Compound & Symmetry & Theory & ΔEf [eV atom⁻¹] \\
\hline
NaLiCl2 & P-4m2 & r²SCAN0 & -2.05 \\
Cu3O4Pd & P42/m & r²SCAN & -0.69 \\
In2Pt3 & R-3m & r²SCAN & -0.57 \\
CaLiO4V & I212121 & r²SCAN & -2.85 \\
Al3Au3Zn & R3c & GGA-PBE & -0.29 \\
lithium borocarbide (LiBC) & P-6m2 & GGA-PBE & -0.37 \\
O2SnTh2 & I4/mmm & GGA-PBE & -2.52 \\
KNb2O6Rb & P4mm & r²SCAN & -2.73 \\